DFT results

## ordered Mn2Se2.5S0.5 in C2/m, no. 12
r²SCAN results
site moments (S): 0.03 μB

## CeYAc2O6 in P21/c
r2SCAN+U results
mean Bader basin volume (Ce): 17.4 Å³
mean Bader basin volume (Y): 12.3 Å³
mean Bader basin volume (Ac): 22.4 Å³
mean Bader basin volume (O): 15.6 Å³

## Sr3Ta2O7 in I4/mmm
r²SCAN results
volume: 13.9 Å³ per atom

## MnCu3 in Pm-3m, no. 221
r²SCAN results
states at the Fermi level: 0.45 per eV per atom

## C6H4Cl3N in P2_1, no. 4
r2SCAN+rVV10 results
electrons per atom (filled shells, Cl 3p): 5.1
band centre from the valence band top (filled shells, Cl 3p): -3.78 eV

## ScMgCo in Cmcm, no. 63
r²SCAN results
interband ε2 (0.5 eV): 37
interband ε2 (0.75 eV): 26
interband ε2 (1 eV): 30
interband ε2 (1.25 eV): 34
interband ε2 (1.5 eV): 30
interband ε2 (2 eV): 20

## LaRu3B2 in P6/mmm, no. 191
r²SCAN results
remark: metallic, and in good metals electrons carry most of the heat
electronic thermal conductivity by Wiedemann Franz at 300 K: 20 W/(m K)
bulk over shear modulus: 2.15
longitudinal sound speed: 6.17 km/s
transverse sound speed: 3.30 km/s
mean sound speed: 3.69 km/s
Debye temperature: 461 K
minimum lattice thermal conductivity: 1.2 W/(m K)

## La2AgAl3Ge4 in P-4m2, no. 115
r²SCAN results
colour CIELAB (L*): 82
colour CIELAB (a*): 1
colour CIELAB (b*): -1
colour CIELAB (C*): 1

## ordered Mg0.25Cd0.75SeO3 in P-1, no. 2
r²SCAN results
energy above hull: 0.0 meV/atom
cohesive energy: 3.75 eV/atom
density: 4.90 g/cm³

## Ti3NbIn2 in Cmmm, no. 65
r²SCAN results
interband ε2 (3 eV): 16
interband ε2 (5 eV): 12

## CuPt-ordered Ga0.5Al0.5As
r²SCAN results
quadrupole coupling size (Al): 0.107 MHz
highest NQR line (Al): 0.032 MHz

## Zr9Mo4S in P63/mmc
r²SCAN results
field gradient Vzz (S): -2.75 ×10²¹ V/m²
field gradient's asymmetry (S): 0.00
quadrupole coupling size (S): 4.61 MHz
highest NQR line (S): 2.30 MHz